Simulation summary

At the HISS level, a (11-20) film of LaAuGe (≈9-Å-thick layer with the outermost Au substituted by Cu, indices in the ordered crystal's lattice basis) shows a mean density of states in a window of roughly ±0.2 eV centred on EF of 0.370 states/eV per atom.

According to DFT-PBEsol, a Sc3MoN4(110) slab in P2/c, monoclinic (d_slab = 7.9 Å) has a mean density of states in a window of roughly ±0.2 eV centred on EF of 0.266 states/eV per atom.

At the OFR2 level, LaPdAg2In4 in R-3m, rhombohedral shows a mean density of states in a window of roughly ±0.2 eV centred on EF of 0.445 states/eV per atom.

According to WC, a TiTaAl4(010) slab in Cmcm, orthorhombic (d_slab = 12.2 Å) (remark: doubtful) has a mean density of states in a window of roughly ±0.2 eV centred on EF of 0.445 states/eV per atom.